Computed values

| Formula | Space group | Functional | Result |
|---|---|---|---|
| Au3PdY4 | Pmm2 | r2SCAN | minimum Y–Pd interatomic distance 2.92 Å; minimum Pd–Au interatomic distance 2.95 Å; minimum Y–Au interatomic distance 2.97 Å |
| F8K2PuSr | I-4m2 | r2SCAN | minimum Pu–F interatomic distance 2.28 Å; minimum Sr–F interatomic distance 2.52 Å; minimum K–F interatomic distance 2.63 Å |
| IrMoZr2 | P4/mmm | r2SCAN | minimum Zr–Ir interatomic distance 2.86 Å; minimum Zr–Mo interatomic distance 2.86 Å |
| C8H6N4OS | P-1 | r2SCAN+rVV10 | minimum C–H interatomic distance 1.08 Å; minimum C–N interatomic distance 1.32 Å; minimum O–S interatomic distance 1.49 Å |
| K2FeCr2O8·2H2O | P-1 | r2SCAN+U | minimum O–H interatomic distance 0.98 Å; minimum Cr–O interatomic distance 1.63 Å; minimum Fe–O interatomic distance 2.06 Å; minimum K–O interatomic distance 2.71 Å |
| Na2Er2O(BO3)2 | P21/c | r2SCAN | minimum B–O interatomic distance 1.35 Å; minimum Er–O interatomic distance 2.21 Å; minimum Na–O interatomic distance 2.29 Å |
| As2La6PSe3 | C2/m | r2SCAN+rVV10 | minimum La–P interatomic distance 2.97 Å; minimum La–As interatomic distance 3.02 Å; minimum La–Se interatomic distance 3.08 Å |
| AgH2I3 | P-1 | r2SCAN+rVV10 | minimum H–I interatomic distance 1.65 Å; minimum Ag–I interatomic distance 2.82 Å |
| Ca5In4Ge | P4/mmm | r2SCAN | minimum Ca–Ge interatomic distance 3.16 Å; minimum Ca–In interatomic distance 3.29 Å |
| GaPtSn | F-43m | r2SCAN | minimum Pt–Ga interatomic distance 2.69 Å; minimum Pt–Sn interatomic distance 2.69 Å |
| BiSr6Zn2 | Immm | r2SCAN | NN Zn–Zn separation 2.45 Å; minimum Sr–Zn interatomic distance 3.27 Å; minimum Sr–Bi interatomic distance 3.53 Å |
| La8In3Ga | Cmc21 | r2SCAN | minimum La–Ga interatomic distance 3.15 Å; minimum La–In interatomic distance 3.27 Å |